{"formula": "TaNb3CN", "sg": "Imm2", "xc": "AM05", "electronic DOS in a window of about ±0.2 eV centered on the Fermi energy [states/eV per atom]": 0.766}
{"formula": "TaNb4", "sg": "R-3m", "case": "using the TaMo4 cell parameters", "xc": "DFT (r2SCAN)", "electronic DOS in a window of about ±0.2 eV centered on the Fermi energy [states/eV per atom]": 1.194}
{"formula": "Zr2CuAs4", "sg": "P-4m2", "case": "under biaxial strain of -0.75% in the (001) plane", "xc": "r²SCAN+SOC", "electronic DOS in a window of about ±0.2 eV centered on the Fermi energy [states/eV per atom]": 0.208, "strain energy per atom [meV per atom]": 1.305, "average of the two in-plane principal stresses (tension taken as positive) [GPa]": -1.372}
{"formula": "WNbGe2", "sg": "P-6m2", "xc": "vdW-DF3-opt2", "electronic DOS in a window of about ±0.2 eV centered on the Fermi energy [states/eV per atom]": 0.570, "mean Fermi speed [10⁵ m/s]": 3.966}